Calculated properties

transition-state theory on rev-vdW-DF2//r2SCAN+rVV10 predicts that the reaction Mo(MeCp)(CO)2(NO) → O* + C8H7MoNO2* (Mo(MeCp)(CO)2(NO) = dicarbonyl(methylcyclopentadienyl)(nitrosyl)molybdenum) at a full inhibitor layer of aniline (bound by aniline → C6H6N* + ½ H2; 2.7 per nm²), less one molecule per cell, on pristine W(110) (in-plane cell area 1.48 nm², pressure of the gas 10 Pa) (remark: not checked against measurements; an upper limit; with estimated vibrations) has a log10 of the net rate per site in s⁻¹ at 150 °C, for this reaction in the absence of competing ones of 4.2, a log10 of the net rate per site in s⁻¹ at 250 °C, for this reaction in the absence of competing ones of 4.2 and a log10 of the net rate per site in s⁻¹ at 350 °C, for this reaction in the absence of competing ones of 4.1.

transition-state theory on HSE06-D3(BJ)//r2SCAN+rVV10 gives the reaction Si-H* + Ge2H6 → Si-GeH3* + GeH4 on H–Si(110) (every top-layer Si singly H-terminated) (in-plane cell area 1.25 nm², pressure of the gas 10 Pa) (remark: r2SCAN+rVV10 missed its lab check on sticking probabilities; a lower path may exist; with estimated vibrations) an Arrhenius activation energy of the surface reaction starting from the adsorbed state at 250 °C of 2.40 eV, a log10[k(250 °C)/s⁻¹] for the adsorbed precursor state reacting of -11.0 and a log10 of the reactive sticking coefficient at 250 °C of -23.8.